Computed values

* monoclinic Ge$_{2}$AsP in Cm, #8, two-dimensional crystal, 1 layer: MACE-MPA-0+D3(BJ) (machine-learned potential) cleavage energy 0.54 J/m2
* orthorhombic CuSe in Pmmn, #59, two-dimensional crystal, 4 layers: PBE+D3(BJ) cleavage energy 0.66 J/m2
* W4GeSi7 in Amm2, neutral Si vacancy (site 3 of 5), 24-atom cell, from the pure elements: GGA-PBE formation energy 2.14 eV
* monoclinic Y$_{2}$Cl$_{3}$ in C2/m, #12, (010) surface, 5.8 Å film: GGA-PBE work function 2.97 eV
* orthorhombic FeNiB$_{2}$ in Amm2, #38: RPBE magnetic moment 0.29 μB/atom
* Hf2ZrTiN4 in C2/m, (010) surface, 6.3 Å film: r²SCAN work function 3.24 eV
* trigonal HfZrSe$_{4}$ in P-3m1, #164: HSE theoretical widest gap near the Fermi level 0.720 eV, theoretical gap between filled and empty levels 0.720 eV
* orthorhombic TaVO$_{5}$ in Pnma, #62, W$_{\mathrm{V}}$ center, 1 in 4: r2SCAN+rVV10 net spin moment of the cell 0.901 μB, largest spin moment on one atom 0.341 μB
* B2 IrAl in Pm-3m, #221, (110) surface, 19.0 Å film: DFT-LDA density of states within about 0.2 eV of the Fermi level 0.240 states/eV per atom
* KF in Fm-3m, (001) surface, 15.9 Å film: PBE+D3 electron affinity 0.76 eV
* BiTiO3 in R-3c: GGA-PBEsol volume 11.9 Å³/atom
* orthorhombic WMoSi$_{4}$ in Pmmn, #59: PET-OMat-S (machine-learned potential) lowest optical phonon at the zone centre (negative if imaginary) 131.1 cm⁻¹
* trigonal MoSeTe in P3m1, #156, two-dimensional crystal, 4 layers: rev-vdW-DF2 mean distance to the nearest neighbour 2.610 Å, height between the outermost atoms 23.62 Å, mean spacing of the layers 6.682 Å
* SrMgCuSb2 in P3m1: GGA-PBEsol lattice constant a 4.445 Å, lattice constant c 7.845 Å, density 5.183 g/cm³, mean distance to the nearest neighbour 2.842 Å, shortest distance between two atoms 2.719 Å
* SiGe in Cm, (010) surface, 3.9 Å film, hydrogen-capped: GGA-PBEsol ionization potential 4.97 eV
* Hf2TiC3 in P-3m1, (10-10) surface, 8.4 Å film: r²SCAN work function 3.66 eV
* PbCl2-type BaF$_{2}$, (001) surface, 16.0 Å film: GGA-PBEsol electron affinity 0.87 eV
* hexagonal In$_{2}$GaAlO$_{6}$ in P-6m2, #187: GGA-PBEsol theoretical widest gap near the Fermi level 1.490 eV, theoretical gap between filled and empty levels 1.490 eV
* MoSe$_{2}$, two-dimensional crystal: r²SCAN lattice constant a 3.321 Å, height between the outermost atoms 3.310 Å
* trigonal Ni$_{2}$In$_{3}$ in P-3m1, #164, (10-10) surface, 7.5 Å film: r²SCAN density of states within about 0.2 eV of the Fermi level 0.443 states/eV per atom
* cubic CdO in Fm-3m, #225, (001) surface, 7.1 Å film: r2SCAN+D3(BJ) ionization potential 4.99 eV
* orthorhombic InGaN$_{2}$ in Pmc2$_{1}$, #26, (010) surface, 17.7 Å film: PBEsol+D3(BJ) electron affinity 4.79 eV
* orthorhombic Zr in Cmcm, #63: PW91 density of states within about 0.4 eV of the Fermi level 1.131 states/eV per atom
* tetragonal WMoCuAl$_{5}$ in P4/mmm, #123, Hf$_{\mathrm{W}}$ center, 1 in 4: r²SCAN density of states within about 0.4 eV of the Fermi level 0.216 states/eV per atom
* hexagonal LaGa$_{2}$ in P6/mmm, #191: MS2 density of states within about 0.2 eV of the Fermi level 0.520 states/eV per atom, mean Fermi velocity 4.874 10⁵ m/s
* rhombohedral GaBSb$_{2}$ in R3m, #160: GGA-PBEsol lattice constant a 3.994 Å, lattice constant c 19.98 Å, density 5.850 g/cm³, mean distance to the nearest neighbour 2.376 Å, shortest distance between two atoms 2.279 Å
* MgZn5O6 in Cm, In substituting for Zn (site 1 of 5), 1 in 15: GGA-PBE (remark: doubtful: it includes the strain energy of another functional's geometry) substitution energy 1.09 eV
* CsKH2F4 in I422, (100) surface, 8.9 Å film: GGA-PBEsol (remark: doubtful: the cells may differ in a second way, such as a distortion that only some of them made, so their differences needn't come from the stated change) surface energy 0.12 J/m2
* rhombohedral AlGaS$_{3}$ in R3c, #161: PBE+D3(BJ) electron effective mass 0.19 m_e
* FeCo in Pm-3m: GGA-PBEsol lattice constant a 2.797 Å, density 8.706 g/cm³, mean distance to the nearest neighbour 2.423 Å, shortest distance between two atoms 2.423 Å [experimental value: a = 2.857 Å (CsCl type), density = 8.23 g/cm³ (wairauite, calculated from X-ray cell)]
* trigonal InGa$_{3}$Al$_{2}$Sb$_{6}$ in P3m1, #156, neutral V$_{\mathrm{Sb}}$ center (next to 1 Al and 3 Ga), 36-atom cell: GGA-PBEsol mean outward shift of the defect site's first shell of neighbours -0.506 Å, largest shift of a host atom 0.723 Å
* monoclinic GeSi$_{2}$N$_{4}$ in Pm, #6, neutral V$_{\mathrm{Ge}}$ center (site 1 of 2), 28-atom cell, from the pure elements: GGA-PBEsol formation energy 9.11 eV